{"formula": "C2H5 adlayer on Al-terminated Ni2Al3(10-11)", "case": "1.21 nm² cell", "xc": "optB88-vdW//rev-vdW-DF2", "remark": "not checked against measurements", "mean formation energy per adsorbate (0.8 per nm², against CH4(g) and H2(g)) [eV]": 0.40, "mean formation energy per adsorbate (2.5 per nm², against CH4(g) and H2(g)) [eV]": 0.44, "mean formation energy per adsorbate (3.3 per nm², against CH4(g) and H2(g)) [eV]": 0.44, "mean formation energy per adsorbate (4.1 per nm², against CH4(g) and H2(g)) [eV]": 0.45, "mean formation energy per adsorbate (5.0 per nm², against CH4(g) and H2(g)) [eV]": 0.56, "mean formation energy per adsorbate (5.8 per nm², against CH4(g) and H2(g)) [eV]": 0.66}
{"formula": "an adlayer of NH on Rh(100)", "case": "1.16 nm² cell", "xc": "RPBE//rev-vdW-DF2", "remark": "the surface itself rearranges; lies above a mixture of thinner and denser layers in rev-vdW-DF2", "mean formation energy per adsorbate (10.3 per nm², against NH3(g) and H2(g)) [eV]": 0.77}
{"formula": "NH adlayer on Al-terminated D0_23 ZrAl3(110)", "case": "1.47 nm² cell", "xc": "RPBE//rev-vdW-DF2", "remark": "not checked against measurements", "mean formation energy per adsorbate (0.7 per nm², against NH3(g) and H2(g)) [eV]": -0.60, "mean formation energy per adsorbate (2.0 per nm², against NH3(g) and H2(g)) [eV]": -0.59, "mean formation energy per adsorbate (4.1 per nm², against NH3(g) and H2(g)) [eV]": -0.55, "mean formation energy per adsorbate (6.1 per nm², against NH3(g) and H2(g)) [eV]": -0.52, "mean formation energy per adsorbate (8.2 per nm², against NH3(g) and H2(g)) [eV]": -0.49, "mean formation energy per adsorbate (10.2 per nm², against NH3(g) and H2(g)) [eV]": -0.41}
{"formula": "an adlayer of atomic C on Ir(100)", "case": "1.19 nm² cell", "xc": "optB88-vdW//rev-vdW-DF2", "remark": "the surface itself rearranges", "mean formation energy per adsorbate (10.1 per nm², against CH4(g) and H2(g)) [eV]": 1.56, "mean formation energy per adsorbate (15.1 per nm², against CH4(g) and H2(g)) [eV]": 1.94}
{"formula": "an adlayer of TiCp on Si/Ti-terminated Ti5Si3(0001)", "case": "1.44 nm² cell", "xc": "r2SCAN+rVV10//rev-vdW-DF2", "remark": "not checked against measurements; run without spin, with rev-vdW-DF2's change with spin added", "mean formation energy per adsorbate (2.1 per nm², against Ti(s), CH4(g) and H2(g)) [eV]": 3.80, "mean formation energy per adsorbate (3.5 per nm², against Ti(s), CH4(g) and H2(g)) [eV]": 4.29}
{"formula": "θ-phase CuAl2(101) slab with Al/Cu-terminated face carrying an adlayer of C atoms", "case": "1.41 nm² cell", "xc": "RPBE//rev-vdW-DF2", "remark": "not checked against measurements; the surface itself rearranges; lies above a mixture of thinner and denser layers in rev-vdW-DF2", "mean formation energy per adsorbate (2.1 per nm², against CH4(g) and H2(g)) [eV]": 2.47, "mean formation energy per adsorbate (4.3 per nm², against CH4(g) and H2(g)) [eV]": 2.44, "mean formation energy per adsorbate (6.4 per nm², against CH4(g) and H2(g)) [eV]": 2.45}
{"formula": "adsorbed NH on Al/Cu-terminated η2-CuAl(001), axes b < c < a", "case": "1.23 nm² cell", "xc": "optB88-vdW//rev-vdW-DF2", "remark": "not checked against measurements; the surface itself rearranges; at best metastable in rev-vdW-DF2", "mean formation energy per adsorbate (8.9 per nm², against NH3(g) and H2(g)) [eV]": -0.84}